* InGaSSe, free-standing 2D crystal, two layers, parallel, Se over S: PBEsol+D3 ionization potential 5.80 eV
* VSnSe₂S₂ in No. 164, 4 + 4 superlattice: LDA calculated band gap Eg 0.00 eV
* CuPt in P4/mmm, 1 + 1 superlattice: r2SCAN (remark: doubtful) density of states N(E) averaged over approximately EF ± 0.4 eV 0.765 states/eV per atom
* CdHgO2 in P4/mmm, 3 + 3 superlattice: PBE (remark: doubtful) density of states N(E) averaged over approximately EF ± 0.4 eV 0.115 states/eV per atom
* ordered Rb₀.₅K₀.₅Cl in No. 123, 1 + 1 superlattice: LDA bulk modulus 28 GPa [expt.: Rb0.5K0.5Cl (alloy, rock salt, Fm-3m): bulk modulus = 16.9 GPa (300 K, adiabatic, from single-crystal constants, resonance)]
* Al₃Ga₃P₂As₂Sb₂ in No. 6, 1 + 1 superlattice: r2SCAN+D3(BJ) (remark: doubtful: it includes the strain energy of another functional's geometry) enthalpy of formation -0.38 eV/atom
* Al₂AsPS₄Se₄ in No. 81, 2 + 2 superlattice: PET-MAD-S 1.6+D3(BJ) (machine-learned potential) enthalpy of formation -0.55 eV/atom
* InGaS2, sheet, two layers, turned 180°, S over a hollow: LDA (remark: doubtful) conduction band minimum below the vacuum level 5.05 eV